First-principles data

- diamond cubic silicon [Fd-3m], Nb_i, charge +2, spin 3/2, about Td symmetry, nucleus: Nb with 10 Si at 2.49 to 2.79 Å, part of the defect and with the most spin: PBEsol on HSE06 geometries (remark: transition-metal guests' couplings missed their lab check; sensitive to the k-mesh; the orbital term is left out, and may be large) anisotropic hyperfine constant b of ⁹³Nb (A∥ = a + 2b) 0.00 MHz